Computed values

## Ru(10-15) surface reaction cyclo[CH2CH2CH2CHCHCH]* → 1,3-cyclohexadiene* + H*, chd: 1,3-cyclohexadiene
r2SCAN+rVV10//rev-vdW-DF2 results
remark: the same calculation in rev-vdW-DF2 missed its lab check
energy barrier for the surface reaction from the adsorbed initial state: 0.16 eV

## bond scission of adsorbed CC(O)CO that gives CC(C)O* and O* on molybdenum (111)
rev-vdW-DF2 results
remark: this method missed its lab check
energy barrier for the surface reaction from the adsorbed initial state: 0.81 eV